| Formula | Space group | Case | Functional | Remark | Result |
|---|---|---|---|---|---|
| Mg-Ir-Rh compound Mg4IrRh3 | R-3m | neutral antisite Ir on the Mg sublattice (next to 3 Ir and 5 Rh), supercell size: 32 atoms | r2SCAN meta-GGA | - | average outward displacement of the defect's nearest neighbors -0.048 Å; largest displacement of a host atom 0.077 Å |
| Bi4As2Se3 | P-3m1 | Sn substitutional on As, 1 of 8 replaced | r2SCAN meta-GGA | - | computed widest band gap in the vicinity of the Fermi level 0.486 eV; computed energy of the lowest unoccupied state relative to the highest occupied state 0.000 eV |
| NiAsO4 | I41md | - | PET-OMat-S (machine-learned potential) | doubtful: the cell is unstable against strain in DFT | elastic constant C44 93.75 GPa; Voigt-Reuss-Hill Poisson ratio ν_VRH 0.245; polycrystalline longitudinal sound velocity 7.009 km s⁻¹; speed of sound (shear waves, polycrystal) 4.075 km s⁻¹; Debye temperature derived from elastic moduli 627.6 K |
| ordered GaP0.125As0.75Sb0.125 | Pm | Se substitutional on As (site 6 of 6), 1 of 12 replaced | r2SCAN meta-GGA | doubtful | computed widest band gap in the vicinity of the Fermi level 0.216 eV |
| Mg-Pd-Cu compound Mg5Pd2Cu | Pbam | Ca substitutional on Mg (13-fold site), 1 of 20 replaced | GGA-PBEsol | - | DOS near EF (about ±0.4 eV) 0.349 states/eV per atom |
| HfZrSnN | P-6m2 | neutral Zr interstitial, 32-atom cell | r²SCAN+SOC | - | DOS near EF (about ±0.4 eV) 0.419 states/eV per atom |
| SrUO4 | R-3m | - | r2SCAN meta-GGA | - | volume 14 Å^3/atom |
| AlB2-type tantalum diboride | - | (10-11) surface plane, thickness t = 4.1 Å | HSE06 hybrid DFT | doubtful: it includes the strain energy of another functional's geometry | surface formation energy 2.0 J/m² |
| RaB2SnO6 | R-3 | N substitutional on O, 1 of 18 replaced | r²SCAN+D3(BJ) | doubtful: it includes the strain energy of another functional's geometry | ΔE_sub 4.8 eV |
| Mn-Co-Al compound MnCo2Al3 | P4/mmm | (110) surface plane, thickness t = 4.0 Å | HSE06 hybrid DFT | doubtful | work function Φ 4.3 eV |
| Si2GeSn | Ama2 | (100) surface, 10.0 Å film, hydrogen-capped | DFT-LDA | - | IP 4.4 eV |
| ordered In0.5Ga0.5Te | I4/mcm | (101) surface plane, thickness t = 5.2 Å | HISS | - | computed min. direct gap 0.867 eV |
| titanium vanadium silicide (TiV2Si6) | C222 | - | HSE06 hybrid DFT | - | DOS near EF (about ±0.4 eV) 0.260 states/eV per atom |
| Ca-Cu compound Ca4Cu | Pm-3m | Au substitutional on Cu, 1 of 8 replaced | PBEsol+D3(BJ) | doubtful: it includes the strain energy of another functional's geometry | ΔE_sub -1.5 eV |
| USeO5 | P21/m | atomically thin sheet, 2-layer stack | r²SCAN+D3(BJ) | - | IP 7.4 eV |
| titanium tin selenide (TiSn4Se10) | C2/m | atomically thin sheet, 2-layer stack | HISS | doubtful: this k-mesh is coarse for a metal | electron affinity χ 5.5 eV |
| aluminum nitride | P42/mnm | (110) surface plane, thickness t = 16.8 Å | HSE06 hybrid DFT | - | average nearest-neighbor distance ⟨dNN⟩ 1.833 Å; slab thickness between the outermost nuclei 14.65 Å; closest atom–atom distance 1.727 Å |
| ruthenium palladium silicide (RuPd3Si4) | Pm | - | optPBE-vdW | - | volume 15 Å^3/atom |
| K5CuSb2 | R-3m | (10-10) surface, 5.1 Å film | BLYP | - | IP 0.6 eV |
| Mg3AuZn2 | P4/mmm | (110) surface, 9.3 Å film | HSE06 hybrid DFT | - | computed energy gap 0.0 eV |
| TiTaO4 | P21/c | (001) surface, 10.1 Å film | HSE06 hybrid DFT | - | computed energy gap 2.0 eV |
| SmBi2O4Br | P4/mmm | neutral antisite Br on the Bi sublattice, vs. pure elements, 32 atoms/cell | PET-OMat-S (machine-learned potential) | - | formation energy E_f 4.3 eV |
| Ti-Pd-Ni compound TiPdNi4 | F-43m | neutral Ni vacancy, supercell size: 24 atoms | r2SCAN meta-GGA | - | average outward displacement of the defect's nearest neighbors -0.071 Å; largest displacement of a host atom 0.085 Å |
| ordered Mg0.4Cd0.6Se0.4Te0.6 | I-4m2 | (100) surface plane, thickness t = 8.9 Å | GGA-PBEsol | - | electron affinity χ 4.0 eV |
| lanthanum scandium rhodium silicide (LaScRhSi2) | I-4m2 | (100) surface plane, thickness t = 8.3 Å | r2SCAN meta-GGA | - | work function Φ 3.4 eV |
| ordered Hg0.25Zn0.75S0.25Te0.75 | P3m1 | neutral antisite Zn on the Te sublattice (next to 4 Zn), supercell size: 32 atoms | r2SCAN meta-GGA | - | average outward displacement of the defect's nearest neighbors 0.076 Å; largest displacement of a host atom 0.457 Å |
| titanium vanadium molybdenum nitride (TiVMo2N4) | P-6m2 | - | PBEsol+DMFT | - | largest local d moment surviving at long times in the paramagnet 0.121 μ_B; largest instantaneous d-shell magnetic moment 1.681 μ_B |
| hafnium zirconium bismuth antimonide (HfZrBiSb) | P-3m1 | (11-20) surface plane, thickness t = 10.3 Å | DFT-LDA | - | work function Φ 4.0 eV |
| calcium ruthenium iridium oxide (Ca2RuIrO6) | C2/m | - | MS2 | doubtful: it includes the strain energy of another functional's geometry | mixing enthalpy with respect to Cmcm CaIrO3 and Cmcm CaRuO3 -16.21 meV per atom |
| sodium silver chloride (Na2AgCl3) | I4/mmm | (110) surface plane, thickness t = 11.1 Å | N12-SX | doubtful: it includes the strain energy of another functional's geometry | surface formation energy 0.1 J/m² |
| Ca2AsI | R-3m | (11-20) surface plane, thickness t = 4.3 Å | HSE06 hybrid DFT | - | IP 4.4 eV |
| ilmenite-type magnesium metagermanate | R-3 | (10-11) surface plane, thickness t = 16.4 Å | GGA-PBEsol | - | electron affinity χ 3.4 eV |